Calculated properties

Ni-Ga-Sn compound NiGaSn (space group R-3m), (01-12) face, spin-unpolarized
functional: DFT-r2SCAN
surface energy per unit area: 0.9 J m-2

La3Th2Si3C (space group P63/mcm), (10-10) surface
functional: DFT-r2SCAN
surface energy per unit area: 1.1 J m-2

BiSiAsO6 (space group P312), (11-20) face
functional: DFT-r2SCAN
surface energy per unit area: 1.0 J m-2

MgZn2O3 (space group Immm), (001) surface
functional: DFT-r2SCAN
surface energy per unit area: 0.9 J m-2

Ta2Sn2C (tantalum tin carbide) (space group P-3m1), (0001) face
functional: DFT-r2SCAN
surface energy per unit area: 0.1 J m-2

ZrSiO (space group Cmcm), (021) face
functional: DFT-r2SCAN
surface energy per unit area: 0.7 J m-2

KYTe2 (potassium yttrium telluride) (space group R-3m), (0001) face
functional: r²SCAN+rVV10
surface energy per unit area: 0.5 J m-2

Sr3LaAsSe3 (space group I-43m), (100) face
functional: r²SCAN+rVV10
surface energy per unit area: 0.6 J m-2

Ta26C27 (tantalum carbide) (space group Fm-3m), (100) face
functional: DFT-r2SCAN
surface energy per unit area: 1.5 J m-2

SrWO4 (space group P21/c), (010) surface
functional: r²SCAN+rVV10
surface energy per unit area: 0.5 J m-2

TaSbO5 (space group P21/c), (010) surface
functional: DFT-r2SCAN
surface energy per unit area: 1.2 J m-2

cubic SrTaO3, (100) face
functional: DFT-r2SCAN
surface energy per unit area: 1.2 J m-2

BaCa2O3 (barium calcium oxide) (space group P-3m1), (01-12) face
functional: DFT-r2SCAN
surface energy per unit area: 0.5 J m-2

Y-Pd-Cu-Au compound YPd4Cu6Au2 (space group Immm), (010) face
functional: DFT-r2SCAN
surface energy per unit area: 1.4 J m-2

Hf2GeSiAs2 (space group P-4m2), (001) face
functional: DFT-r2SCAN
surface energy per unit area: 0.8 J m-2

LiCoP (space group Pnma), (101) surface, no spin
functional: DFT-r2SCAN
surface energy per unit area: 1.1 J m-2

Sr4GeTe2 (space group Pbam), (111) face
functional: r²SCAN+rVV10
surface energy per unit area: 0.6 J m-2

Ni3AuN (nickel gold nitride) (space group Pm-3m), (310) face
functional: DFT-PBEsol
surface energy per unit area: 1.9 J m-2

SrRh2Ge2 (strontium rhodium germanide) (space group I4/mmm), (001) face, alternate slab termination
functional: DFT-r2SCAN
surface energy per unit area: 1.0 J m-2

Pd7GaAs2 (palladium gallium arsenide) (space group I4/mmm), (101) face
functional: DFT-r2SCAN
surface energy per unit area: 1.1 J m-2

Ti7Ni3Pt6N3 (titanium nickel platinum nitride) (space group Pm-3m), (111) face, spin-unpolarized
functional: DFT-PBEsol
surface energy per unit area: 2.3 J m-2

Zr3O3N2 (space group C2/c), (010) face
functional: DFT-r2SCAN
surface energy per unit area: 1.1 J m-2

PaV2Si2C (space group I4/mmm), (112) face
functional: DFT-r2SCAN
surface energy per unit area: 2.0 J m-2

ZnGeWO6 (space group P312), (2-1-12) face
functional: DFT-r2SCAN
surface energy per unit area: 0.5 J m-2